Calculated properties

With r²SCAN+DMFT at 600 K with a fixed double counting, paramagnetic, we obtain for Mn5BeB2 in I4/mcm (double counting: fixed, bands: r2scan, kelvin: 600) an Eg (DMFT, paramagnetic) of 0.0 eV and a largest DMFT instantaneous on-site magnetic moment (z component) of 2.19 μ_B.
Calculations on MnFeB2 in Amm2 (double counting: fixed, bands: pbesol, kelvin: 600) with PBEsol+DMFT at 600 K with a fixed double counting, paramagnetic yield an Eg (DMFT, paramagnetic) of 0.0 eV, a long-time local moment from DMFT of 1.55 μ_B and an instantaneous on-site magnetic moment m_inst (DMFT) of 2.38 μ_B.
Calculations on Nb5Fe3 in P4/mmm (double counting: fixed, bands: pbesol, kelvin: 600) with PBEsol+DMFT at 600 K with a fixed double counting, paramagnetic yield an Eg (DMFT, paramagnetic) of 0.0 eV, a mass enhancement m*/m from DFT+DMFT of 2.04, a coefficient of the T-linear electronic heat capacity per formula unit in DMFT of 59.6 mJ/(mol K²), a maximum persistent local magnetic moment along one axis in the paramagnetic state (DMFT) of 1.14 μ_B and a largest DMFT instantaneous on-site magnetic moment (z component) of 2.01 μ_B.
Calculations on TiNbSe3 in P6322 (double counting: fixed, bands: pbesol, kelvin: 600) with PBEsol+DMFT at 600 K with a fixed double counting, paramagnetic yield an Eg (DMFT, paramagnetic) of 0.0 eV, a mass enhancement m*/m from DFT+DMFT of 1.54, a coefficient of the T-linear electronic heat capacity per formula unit in DMFT of 8.6 mJ/(mol K²), a maximum persistent local magnetic moment along one axis in the paramagnetic state (DMFT) of 0.54 μ_B and a largest DMFT instantaneous on-site magnetic moment (z component) of 1.70 μ_B.
Calculations on MoMnRu6 in P-6m2 (double counting: fixed, bands: r2scan, kelvin: 600) with r²SCAN+DMFT at 600 K with a fixed double counting, paramagnetic yield an Eg (DMFT, paramagnetic) of 0.0 eV, a mass enhancement m*/m from DFT+DMFT of 1.31, a long-time local moment from DMFT of 0.83 μ_B and an instantaneous on-site magnetic moment m_inst (DMFT) of 2.33 μ_B.
Calculations on Co6BeSi12 in C2/m (double counting: fixed, bands: r2scan, kelvin: 600) with r²SCAN+DMFT at 600 K with a fixed double counting, paramagnetic yield an Eg (DMFT, paramagnetic) of 0.0 eV and a mass enhancement m*/m from DFT+DMFT of 1.09.
With PBEsol+DMFT at 600 K with J = 0.7 eV and a fixed double counting, paramagnetic, we obtain for Fe2PdSb6 in Pnnm (j: 0.7, double counting: fixed, kelvin: 600) an Eg (DMFT, paramagnetic) of 0.0 eV, a mass enhancement m*/m from DFT+DMFT of 2.10, a coefficient of the T-linear electronic heat capacity per formula unit in DMFT of 32.1 mJ/(mol K²), a maximum persistent local magnetic moment along one axis in the paramagnetic state (DMFT) of 0.63 μ_B and a largest DMFT instantaneous on-site magnetic moment (z component) of 1.71 μ_B.
With r²SCAN+DMFT at 600 K with a fixed double counting, paramagnetic, we obtain for FeCuSb in R3m (double counting: fixed, bands: r2scan, kelvin: 600) an Eg (DMFT, paramagnetic) of 0.0 eV, a maximum persistent local magnetic moment along one axis in the paramagnetic state (DMFT) of 2.60 μ_B and a largest DMFT instantaneous on-site magnetic moment (z component) of 2.76 μ_B.
Calculations on Co2Ga3 in I4/mmm (double counting: fixed, bands: pbesol, kelvin: 600) with PBEsol+DMFT at 600 K with a fixed double counting, paramagnetic yield an Eg (DMFT, paramagnetic) of 0.0 eV, a mass enhancement m*/m from DFT+DMFT of 1.73, a coefficient of the T-linear electronic heat capacity per formula unit in DMFT of 19.3 mJ/(mol K²), a maximum persistent local magnetic moment along one axis in the paramagnetic state (DMFT) of 0.54 μ_B and a largest DMFT instantaneous on-site magnetic moment (z component) of 1.51 μ_B.
With r²SCAN+DMFT at 600 K with a fixed double counting, paramagnetic, we obtain for ScVRh2 in Fm-3m (double counting: fixed, bands: r2scan, kelvin: 600) an Eg (DMFT, paramagnetic) of 0.0 eV, a maximum persistent local magnetic moment along one axis in the paramagnetic state (DMFT) of 1.45 μ_B and a largest DMFT instantaneous on-site magnetic moment (z component) of 2.28 μ_B.
Calculations on Nb6Mn6Si4BAs in P-62m (double counting: fixed, bands: r2scan, kelvin: 600) with r²SCAN+DMFT at 600 K with a fixed double counting, paramagnetic yield an Eg (DMFT, paramagnetic) of 0.0 eV, a maximum persistent local magnetic moment along one axis in the paramagnetic state (DMFT) of 0.73 μ_B and a largest DMFT instantaneous on-site magnetic moment (z component) of 2.13 μ_B.
Calculations on Tl3PbNi4O14 in R-3m (double counting: following, bands: r2scan, kelvin: 600) with r²SCAN+DMFT at 600 K, paramagnetic yield an Eg (DMFT, paramagnetic) of 0.0 eV, a mass enhancement m*/m from DFT+DMFT of 1.37, a maximum persistent local magnetic moment along one axis in the paramagnetic state (DMFT) of 0.27 μ_B and a largest DMFT instantaneous on-site magnetic moment (z component) of 1.22 μ_B.
With r²SCAN+DMFT at 600 K with a fixed double counting, paramagnetic, we obtain for Sc3Ti3Mn6Ge4Si2 in P-62m (double counting: fixed, bands: r2scan, kelvin: 600) an Eg (DMFT, paramagnetic) of 0.0 eV, a long-time local moment from DMFT of 1.78 μ_B and an instantaneous on-site magnetic moment m_inst (DMFT) of 2.56 μ_B.
Calculations on MgVSiO4 in Imma (double counting: following, kelvin: 600) with r²SCAN+DMFT at 600 K, paramagnetic yield an Eg (DMFT, paramagnetic) of 2.6 eV, a maximum persistent local magnetic moment along one axis in the paramagnetic state (DMFT) of 2.89 μ_B and a largest DMFT instantaneous on-site magnetic moment (z component) of 2.97 μ_B.
With r²SCAN+DMFT at 600 K with a fixed double counting, paramagnetic, we obtain for LiScMn3Si8B48 in Pm (double counting: fixed, kelvin: 600) an Eg (DMFT, paramagnetic) of 0.0 eV, a maximum persistent local magnetic moment along one axis in the paramagnetic state (DMFT) of 3.81 μ_B and a largest DMFT instantaneous on-site magnetic moment (z component) of 3.90 μ_B.
With r²SCAN+DMFT at 600 K with a fixed double counting, paramagnetic, we obtain for LaCr2Si2 in I4/mmm (double counting: fixed, bands: r2scan, kelvin: 600) an Eg (DMFT, paramagnetic) of 0.0 eV, a long-time local moment from DMFT of 3.07 μ_B and an instantaneous on-site magnetic moment m_inst (DMFT) of 3.45 μ_B.